{"formula": "In2Ga2AlP2As3", "sg": "Cm", "xc": "PBE0", "remark": "doubtful: it includes the strain energy of another functional's geometry", "energy relative to the composition-weighted average of In4AlP2As3 and Ga4AlP2As3 in their Cm forms [meV per atom]": 12.16}